{"formula": "Bi2TeBr", "sg": "R-3m", "xc": "optB86b-vdW", "E_f [eV per atom]": -0.34}
{"formula": "Zn2Se4O9", "sg": "P-1", "xc": "r2SCAN+rVV10", "E_f [eV per atom]": -0.98}
{"formula": "ThGeTe", "sg": "I4/mmm, no. 139", "xc": "r²SCAN", "E_f [eV per atom]": -1.13}
{"formula": "InTe", "sg": "P63/mmc", "xc": "r2SCAN+rVV10", "E_f [eV per atom]": -0.38, "experimental value": "InTe (I4/mcm): formation enthalpy -17.2 kcal/mol (298 K)"}
{"formula": "Re3N", "sg": "R3m", "xc": "r²SCAN", "E_f [eV per atom]": 0.01}
{"formula": "ZnGe2P2Se2", "sg": "Pm", "xc": "optB86b-vdW", "E_f [eV per atom]": -0.14}
{"formula": "K2NbVO6", "sg": "Pm", "xc": "r²SCAN", "E_f [eV per atom]": -2.61}
{"formula": "TaNi2Te2", "sg": "C2/m, no. 12", "xc": "r2SCAN+rVV10", "E_f [eV per atom]": -0.03}
{"formula": "ordered Ga0.5Al0.5Cl2", "sg": "I-42m, no. 121", "xc": "r2SCAN+D4", "E_f [eV per atom]": -1.51}
{"formula": "Ca4LaO10B3", "sg": "Cm, no. 8", "xc": "r²SCAN", "E_f [eV per atom]": -3.21}
{"formula": "ZnLi2O2", "sg": "P4_2/nmc, no. 137", "xc": "HSE", "E_f [eV per atom]": -1.73}
{"formula": "PbBF5", "sg": "Cm, no. 8", "xc": "r²SCAN", "E_f [eV per atom]": -2.85}
{"formula": "K3Ba3AsP2", "sg": "P-62m", "xc": "r2SCAN+rVV10", "E_f [eV per atom]": -0.88}
{"formula": "Cs2Na3(CN2)2(N3)", "sg": "Fmmm", "xc": "r²SCAN", "E_f [eV per atom]": -0.40}
{"formula": "HfLiRbSe3", "sg": "Cmcm, no. 63", "xc": "r2SCAN+rVV10", "E_f [eV per atom]": -1.56}
{"formula": "SrNiSb", "sg": "I41md", "xc": "r²SCAN", "E_f [eV per atom]": -0.71}
{"formula": "InCa2N", "sg": "Cmcm, no. 63", "xc": "GGA-PBEsol", "E_f [eV per atom]": -0.76}
{"formula": "O3-CrKO2", "xc": "r2SCAN+U", "E_f [eV per atom]": -2.13}
{"formula": "FeKF3", "sg": "Ibam, no. 72", "xc": "r2SCAN+U", "E_f [eV per atom]": -2.79}
{"formula": "RhCa3N3", "sg": "P6_3/m, no. 176", "xc": "GGA-PBEsol", "E_f [eV per atom]": -0.69}
{"formula": "NaInF4", "sg": "Cmc21", "xc": "GGA-PBE", "E_f [eV per atom]": -2.58}
{"formula": "AlScO3", "sg": "R3m, no. 160", "xc": "r²SCAN", "E_f [eV per atom]": -3.54}
{"formula": "InZr2C MAX phase", "xc": "GGA-PBE", "E_f [eV per atom]": -0.73}
{"formula": "La3SbO7", "sg": "Cmcm, no. 63", "xc": "r²SCAN", "E_f [eV per atom]": -3.16}